With optB88-vdW//rev-vdW-DF2, we obtain for the bond-breaking step that turns adsorbed Al(C2H5)I into adsorbed Al(C2H5) plus iodine adatom on Al/Sc-terminated Al3Sc(111) (remark: the same calculation in rev-vdW-DF2 missed its lab check) an activation barrier from the adsorbed reactant of 0.04 eV.
With HSE06, we obtain for a Mg_Si center in 4H-CSi [P63mc, no. 186] (at the k site of Si, total magnetic moment 2 μ_B for q = 0 and 1 μ_B for q = -1) (remark: the carrier changes its orbital on the way; from an extrapolated curve; such barriers missed their lab check, and real ones can be far lower) a classical capture barrier from the configuration-coordinate curves (hole capture at charge -1) of 0.19 eV.